Simulation summary

amorphous SiO2 with 4.1 OH per nm², reaction O-H* + Ru(EtCp)2 → O-Ru(EtCp)* + EtCpH (Ru(EtCp)2 = bis(ethylcyclopentadienyl)ruthenium) at a full inhibitor layer of butanoic acid (bound by nPrCOOH + OH* → C4H7O2* + H2O; 3.4 per nm²), 1.45 nm² cell, gas at 10 Pa
functional: transition-state theory on optB88-vdW//r2SCAN+rVV10
remark: not checked against measurements; a higher saddle may lie on the way; one patch of a glass that a learned potential made; the slab has a lower form; with estimated vibrations
activation energy for reaction out of the adsorbed state from the Arrhenius equation at 250 °C: 3.93 eV
log10(k/s⁻¹) from the adsorbed state at 250 °C: -26.8
decadic logarithm of the reverse reaction rate constant, k in s⁻¹, at 250 °C: -0.7
lg of the reactive collision probability at the surface at 250 °C: -34.9

amorphous HfO₂ with 6.7×10¹⁴ OH/cm², reaction [C4H9S]* + HfCp2Me2 → Me* + [C4H9S]Hf(C5H5)2Me (HfCp2Me2 = bis(cyclopentadienyl)dimethylhafnium) at a full inhibitor layer of butanethiol (bound by BuSH + OH* → C4H9S* + H2O; 3.3 per nm²), 1.19 nm² cell, gas at 10 Pa
functional: transition-state theory on ωB97M-V//r2SCAN+rVV10
remark: not checked against measurements; an unconfirmed saddle; one patch of a glass that a learned potential made; with estimated vibrations
activation energy for reaction out of the adsorbed state from the Arrhenius equation at 250 °C: 1.22 eV
log10(k/s⁻¹) from the adsorbed state at 250 °C: -0.6
decadic logarithm of the reverse reaction rate constant, k in s⁻¹, at 250 °C: 10.0
lg of the reactive collision probability at the surface at 250 °C: -11.2

W(110) (clean surface), reaction Mo(CO)6 → Mo(CO)6* (between the inhibitors) at a full inhibitor layer of butyl(dimethylamino)dimethylsilane (bound by SiMe2(nBu)(NMe2) → SiC8H20N* + ½ H2; 2.0 per nm²), 1.48 nm² cell, gas at 10 Pa
functional: transition-state theory on rev-vdW-DF2//r2SCAN+rVV10
remark: not checked against measurements; from a constrained structure, not a true saddle; the inhibitors move aside, over an unknown barrier; the top may be a constrained point on the way into the layer; with estimated vibrations
activation energy for reaction out of the adsorbed state from the Arrhenius equation at 250 °C: 1.82 eV
log10(k/s⁻¹) from the adsorbed state at 250 °C: -7.1
decadic logarithm of the reverse reaction rate constant, k in s⁻¹, at 250 °C: -29.0
lg of the reactive collision probability at the surface at 250 °C: -20.0

TiN (100), bare, reaction [C4H9O3P]H* + Hf(NMe2)4 → [C4H9O3P]Hf(NMe2)3* + HNMe2 (Hf(NMe2)4 = tetrakis(dimethylamido)hafnium) at a full inhibitor layer of butylphosphonic acid (bound by BuPO3H2 → PC4H10O3* + ½ H2; 5.6 per nm²), less one molecule per cell,, 1.78 nm² cell, gas at 10 Pa
functional: transition-state theory on optB88-vdW//r2SCAN+rVV10
remark: not checked against measurements; an unconfirmed saddle; with estimated vibrations
activation energy for reaction out of the adsorbed state from the Arrhenius equation at 250 °C: 1.62 eV
log10(k/s⁻¹) from the adsorbed state at 250 °C: -7.8
decadic logarithm of the reverse reaction rate constant, k in s⁻¹, at 250 °C: 12.8
lg of the reactive collision probability at the surface at 250 °C: -20.2

Cu(111) (clean surface), reaction [C2H5O]* + Hf(NMe2)4 → NMe2* + [C2H5O]Hf(NMe2)3 (Hf(NMe2)4 = tetrakis(dimethylamido)hafnium) at a full inhibitor layer of ethanol (bound by EtOH → C2H5O* + ½ H2; 4.7 per nm²), less one molecule per cell,, 1.48 nm² cell, gas at 10 Pa
functional: transition-state theory on rev-vdW-DF2//r2SCAN+rVV10
remark: not checked against measurements; from a constrained structure, not a true saddle; the top may be a constrained point on the way into the layer; with estimated vibrations
activation energy for reaction out of the adsorbed state from the Arrhenius equation at 250 °C: 0.57 eV
log10(k/s⁻¹) from the adsorbed state at 250 °C: 7.6
lg of the reactive collision probability at the surface at 250 °C: -10.2

Mo(110) (clean surface), reaction ZnEt2 → C4H9Zn* + H* (by C-H scission; ZnEt2 = diethylzinc) at a full inhibitor layer of (dimethylamino)trimethylsilane (bound by SiMe3(NMe2) → SiC5H14N* + ½ H2; 2.0 per nm²), 1.54 nm² cell, gas at 10 Pa
functional: transition-state theory on r2SCAN+rVV10
remark: not checked against measurements; an unconfirmed saddle; the inhibitors move aside, over an unknown barrier; with estimated vibrations
activation energy for reaction out of the adsorbed state from the Arrhenius equation at 250 °C: 0.43 eV
log10 of the frequency factor for reaction of the adsorbed molecule in s⁻¹ at 250 °C: 13.2
log10(k/s⁻¹) from the adsorbed state at 250 °C: 9.0
lg of the reactive collision probability at the surface at 250 °C: 0.0

hydroxylated monoclinic ZrO2(-111), with 4.5 bridging OH per nm², reaction O-H* + Ru(EtCp)2 → O-Ru(EtCp)* + EtCpH (Ru(EtCp)2 = bis(ethylcyclopentadienyl)ruthenium) at a full inhibitor layer of 3-hexyne (bound by hexyne + H* → C6H11*; 3.0 per nm²), 1.33 nm² cell, gas at 10 Pa
functional: transition-state theory on rev-vdW-DF2//r2SCAN+rVV10
remark: not checked against measurements; from a constrained structure, not a true saddle; with estimated vibrations
activation energy for reaction out of the adsorbed state from the Arrhenius equation at 250 °C: 5.57 eV
log10(k/s⁻¹) from the adsorbed state at 250 °C: -41.1
lg of the reactive collision probability at the surface at 250 °C: -54.3

amorphous Si₃N₄ with 4.3 NH₂ and 4.3 NH per 100 Å² of surface, reaction [C5H7O2]* + Hf(OtBu)4 → OtBu* + [C5H7O2]Hf(OtBu)3 (Hf(OtBu)4 = tetrakis(tert-butoxo)hafnium) at a full inhibitor layer of acetylacetone (enol) (bound by Hacac + NH2* → C5H7O2* + NH3; 3.4 per nm²), 1.16 nm² cell, gas at 10 Pa
functional: transition-state theory on r2SCAN+rVV10
remark: not checked against measurements; crowded by its periodic images; from a constrained structure, not a true saddle; its edge-sharing tetrahedra may be unusually reactive; one patch of a glass that a learned potential made; the slab has a lower form; with estimated vibrations
activation energy for reaction out of the adsorbed state from the Arrhenius equation at 250 °C: 7.03 eV
log10 of the frequency factor for reaction of the adsorbed molecule in s⁻¹ at 250 °C: 10.0
log10(k/s⁻¹) from the adsorbed state at 250 °C: -57.6

Ru(0001) (clean surface), reaction NiCp2 → C10H9Ni* + H* (by C-H scission; NiCp2 = bis(cyclopentadienyl)nickel), 1.01 nm² cell, gas at 10 Pa
functional: transition-state theory on rev-vdW-DF2//r2SCAN+rVV10
remark: this method missed its lab check on sticking probabilities; crowded by its periodic images; the adsorbed molecule has a nearly broken bond
activation energy for reaction out of the adsorbed state from the Arrhenius equation at 250 °C: 0.11 eV
log10(k/s⁻¹) from the adsorbed state at 250 °C: 11.2

amorphous Al2O3 with 7.2 OH per nm², reaction O-H* + Mo(NMe2)4 → O-Mo(NMe2)3* + HNMe2 (Mo(NMe2)4 = tetrakis(dimethylamido)molybdenum) at a full inhibitor layer of bis(dimethylamino)dimethylsilane (bound by SiMe2(NMe2)2 + H* → SiC4H12N* + C2H7N; 1.8 per nm²), 1.11 nm² cell, gas at 10 Pa
functional: transition-state theory on rev-vdW-DF2//r2SCAN+rVV10
remark: not checked against measurements; from a constrained structure, not a true saddle; one patch of a glass that a learned potential made; the slab has a lower form; with estimated vibrations
activation energy for reaction out of the adsorbed state from the Arrhenius equation at 250 °C: 1.31 eV
log10(k/s⁻¹) from the adsorbed state at 250 °C: -3.2
lg of the reactive collision probability at the surface at 250 °C: -17.6

amorphous Ta₂O₅ with 4.7×10¹⁴ OH/cm², reaction O-H* + Ru(tmm)(CO)3 → O-Ru(CO)3(tmm·H)* (Ru(tmm)(CO)3 = tricarbonyl(trimethylenemethane)ruthenium) at a full inhibitor layer of trimethoxy(propyl)silane (bound by Si(nPr)(OMe)3 + H* → SiC5H13O2* + CH4O; 1.6 per nm²), 1.27 nm² cell, gas at 10 Pa
functional: transition-state theory on rev-vdW-DF2//r2SCAN+rVV10
remark: not checked against measurements; a higher saddle may lie on the way; an unconfirmed saddle; one patch of a glass that a learned potential made; the slab has a lower form; with estimated vibrations
activation energy for reaction out of the adsorbed state from the Arrhenius equation at 250 °C: 1.51 eV
log10(k/s⁻¹) from the adsorbed state at 250 °C: -1.3
decadic logarithm of the reverse reaction rate constant, k in s⁻¹, at 250 °C: 1.6
log₁₀ of the forward reaction rate per surface site (s⁻¹) at 250 °C, back reaction ignored: -9.8